First-principles data

Crystal  Case  Functional  Remark  Result
low-density amorphous structure of InGaZnO₄ at 4.75 grams per cubic centimetre  O atom (bonded to 1 In and 2 Ga; 3.05 Å from the defect) at interstitial H (charge -1; as H on metal; nearest metals Ga at 1.6 Å, In at 2.3 Å, Zn at 2.7 Å, Ga at 3.0 Å and Ga at 3.0 Å)  HSE06 on r²SCAN geometries  such values missed their lab check; a learned potential made the glass; usually not the lowest form at this charge; includes a lasting rearrangement of the glass  oxygen-17 quadrupolar coupling C_Q 5.43 MHz
amorphous In-Ga-Zn oxide (In:Ga:Zn = 2:1:2)  O atom (bonded to 3 In; 2.91 Å from the defect) at an O vacancy holding two H (charge +2; as one H on metal and a hydroxyl; the missing O was bonded to 3 In and 1 Ga; nearest metals Ga at 1.8 Å, In at 2.3 Å, In at 2.5 Å, In at 2.5 Å and Ga at 3.6 Å)  r²SCAN  such values missed their lab check; a learned potential made the glass  oxygen-17 quadrupolar coupling C_Q 5.01 MHz; electric field gradient asymmetry parameter 0.35
amorphous multicomponent oxide with In, Ga and Zn cations in a mole ratio of 10:1:1  O atom (neighbours Zn at 1.95 Å (which has 4 O), In at 2.13 Å (4 O), In at 2.17 Å (5 O), In at 2.29 Å (5 O); 2.46 Å from the defect) at an O vacancy holding one H (charge +1; as H on metal; the missing O was bonded to 3 In; nearest metals In at 1.8 Å, In at 2.2 Å, In at 2.3 Å, In at 3.2 Å and In at 3.6 Å)  r²SCAN  such values missed their lab check; a learned potential made the glass  oxygen-17 quadrupolar coupling C_Q 2.07 MHz; electric field gradient asymmetry parameter 0.11
amorphous multicomponent oxide with In, Ga and Zn cations in a mole ratio of 1:1:4  O atom (of a hydroxyl; neighbours Zn at 2.06 Å (which has 3 O), In at 2.27 Å (6 O), In at 2.34 Å (6 O); H at 0.968 Å; 0.97 Å from the defect) at interstitial H (charge -1; as a hydroxyl; nearest metals Zn at 2.3 Å, In at 2.6 Å, Ga at 2.7 Å, In at 2.8 Å and Ga at 2.8 Å)  HSE06 on r²SCAN geometries  such values missed their lab check; a learned potential made the glass; it may ionize in a larger cell; metals trap two of the electrons, and in HSE06 such forms are almost never as stable as charge +1  oxygen-17 quadrupolar coupling C_Q -6.34 MHz; electric field gradient asymmetry parameter 0.63
amorphous indium zinc oxide with an atomic In:Zn ratio of 2:1  O atom (bonded to 3 In; 2.59 Å from the defect) at an O vacancy (charge +2; the missing O was bonded to 3 In; nearest metals In at 2.1 Å, In at 2.6 Å, In at 3.4 Å, In at 3.5 Å and In at 3.5 Å)  HSE06 on r²SCAN geometries  such values missed their lab check; a learned potential made the glass  oxygen-17 quadrupolar coupling C_Q 5.92 MHz
amorphous multicomponent oxide with In, Ga and Zn cations in a mole ratio of 2:2:1  O atom (bonded to 1 In, 1 Ga and 2 Zn at 1.93 to 2.15 Å), defect-free, melt-quenched sample 5  HSE06 on r²SCAN geometries  such values missed their lab check; a learned potential made the glass  oxygen-17 quadrupolar coupling C_Q -1.66 MHz